DFT results

When the aqueous cleavage of the Si-O bond of Si(C6H5)(OH)2-OSiH3 (a cluster model of a low-k film or a silane's monolayer) by acid hydrolysis with H3O⁺ (3 further explicit waters, etchant at 1 mol/L, associative path) is calculated with ωB97M-V/SMD//B3LYP-D4 (remark: this method missed its lab check; probably too high, as the hydronium must stay beside the bond), the gas-phase electronic part of the Gibbs energy barrier at 25 °C is -41.0 kJ/mol, the continuum solvation part of the Gibbs energy barrier at 25 °C is 54.8 kJ/mol, the zero-point part of the Gibbs energy barrier at 25 °C is 5.7 kJ/mol, the thermal enthalpy part of the Gibbs energy barrier at 25 °C is -4.1 kJ/mol and the entropic (-TΔS) part of the Gibbs energy barrier at 25 °C is 64.3 kJ/mol.
When a V_O–2H complex near the SiO₂/GaN(1-100) interface (in the amorphous SiO₂, 0.7 Å away from interface 1) is calculated with hybrid DFT (HSE06) (remark: one site in one model; includes a wider rearrangement of the stack; not checked against measurements), the binding energy (positive if bound) relative to 2 free H atoms (charge +2 before and after) is 7.48 eV, the binding energy (positive if bound) relative to 2 free H atoms (Fermi level at the VBM of GaN) is 7.48 eV and the binding energy (positive if bound) relative to 2 free H atoms (Fermi level at mid-gap of GaN) is 5.79 eV.
We ran r2SCAN with semicore states on an O atom (bonded to 2 In and 1 Ga at 1.89 to 2.19 Å) in amorphous In-Ga mixed oxide with a molar In-to-Ga ratio of 1:1 (undefected host, quenched structure no. 7) (remark: such values missed their lab check; a learned potential made the glass) and found that its quadrupole coupling C_Q of ¹⁷O is 4.41 MHz.
When aqueous H₂O₂ with HF oxidizing the Si-Si bond of the Si native-oxide model cluster SiH(OSiH₃)(SiH₃)-SiH₃ (multi-step oxidation pathway, 3 extra explicit waters, 1 mol L⁻¹ pre-associated etchant) is calculated with ωB97M-V/C-PCM//B3LYP-D4 (remark: this method missed its lab check), the Gibbs energy of the reactant complex relative to the separated reactants (25 °C) is 31.5 kJ/mol, the Gibbs energy of the intermediate relative to the separated reactants (adduct, 25 °C) is 84.9 kJ/mol, the Gibbs energy of the second transition state relative to the separated reactants (Si-O forms, Si-Si breaks, O-O breaks and 2 H transfers, 25 °C) is 116.4 kJ/mol and the Gibbs energy of the product complex relative to the separated reactants (25 °C) is -503.5 kJ/mol.
When the reaction Si-Si + NH3 → Si-NH2 + H-Si of one molecule with one Si-Si bond in Si-rich a-SiN:H with 13 at.% H (Si₅₂N₅₆H₁₆ model) (selected Si–Si bond, r = 2.43 Å, low TS energy, attacked Si bound to 3 N and 1 Si, leaving Si bound to 1 H, 2 N and 1 Si at 106°, 110° and 117° to the bond) is calculated with r2SCAN+rVV10 (remark: the glass is a bond-switching model), the zero-point correction to the energy of the molecule beside the bond before it reacts (relative to the free gas and the empty glass) is 0.12 eV.
When interstitial oxygen just below the silicon-terminated (011) surface of PtSi (with b < a < c, 5.1 O/nm² adsorbed layer (4 per cell), its most weakly bound atom at the lowest-energy site at depths up to 2.37 Å, the rest of the layer staying on the surface) is calculated with rev-vdW-DF2 (remark: the layer reconstructs the surface, and other reconstructions may be lower; a whole plane shifted sideways, so it may depend on the slab's size; metastable, as a structure with a displaced host atom lies over 1 eV lower), the vibrational frequency of O in the fixed host (lowest of three modes) is 260 cm⁻¹, the vibrational frequency of O in the fixed host (middle of three modes) is 534 cm⁻¹ and the vibrational frequency of O in the fixed host (highest of three modes) is 676 cm⁻¹.
When a single Zn adatom at an A step (with a square microfacet) of Os(0001) is calculated with RPBE (remark: the same calculation in r2SCAN+rVV10 missed its lab check on metal adatoms), the adsorption energy at the step's foot, from the free atom (negative if bound) is -1.950 eV.
When F on O's site in wurtzite BeO [P63mc] (net spin 1 μB at charge -2 and 0 μB at charge -3, in a metastable form at charge -2) is calculated with hybrid DFT (HSE06) (remark: it has rearranged away from the named sites; one charge is never the lowest (negative U); one vibration describes it poorly; such values missed their lab check), the Huang Rhys factor (charge -2, from the geometry of charge -3) is 43, the effective phonon energy (charge -2, along the -2/-3 configuration coordinate) is 48 meV, the Huang Rhys factor (charge -3, from the geometry of charge -2) is 37, the effective phonon energy (charge -3, along the -2/-3 configuration coordinate) is 48 meV and the emission width at 0 K (hole capture at charge -3) is 0.64 eV.